formula; symmetry; theory; remark; lowest zone-centre optic mode frequency (negative when imaginary) [1/cm]
Zr3Pt4Sb4; I-42m, No. 121; PET-OMat-S (machine-learned potential); -; 87.30
Sr2GaSe4; P21/c, No. 14; PET-OMat-S (machine-learned potential); -; 21.69
Pd4AuAgSn4; Pm, No. 6; MACE-MPA-0 (machine-learned potential); -; 36.76
Ti7Ni; Im-3m; HSE; -; -260.3
FeNi2S4; C2/m, No. 12; r²SCAN; doubtful: it relaxed to a cell whose proportions differ from the given one's by over 8%; 94.55
Sc3Au2Ag; P4/mmm, No. 123; MACE-MPA-0 (machine-learned potential); -; 47.10
Ta3Co3Cu4; P3m1; PET-OMat-S (machine-learned potential); -; 27.97
GeH3Cl; Cmc21; PET-OMAD-S+D3(BJ) (machine-learned potential); -; 59.39